Calculated properties

1. Al1 Sn2 Ti5 in I4/mcm, tetragonal: DFT-r2SCAN occupation n_3d per Ti atom 2.9, occupied Ti 3d band center relative to the Fermi level -1.31 eV, occupation n_3p per Al atom 2.6, occupied Al 3p band center relative to the Fermi level -2.57 eV, occupation n_5s per Sn atom 1.4, occupied Sn 5s band center relative to the Fermi level -8.07 eV